Simulation summary

| Crystal | System | Functional | Remark | Bond distance of the new Mo-H bond in the final state [angstrom] |
|---|---|---|---|---|
| amorphous TiO2 with 4.1 OH/nm² after O-H* + Mo(cht)(CO)3 → O-Mo(CO)3(cht·H)* | reaction Mo(CO)3(cht·H)* + H2 → MoH(CO)3* + cht·H2, lateral cell area: 1.46 nm² | r²SCAN+rVV10 | one patch of a glass that a learned potential made | 1.71 |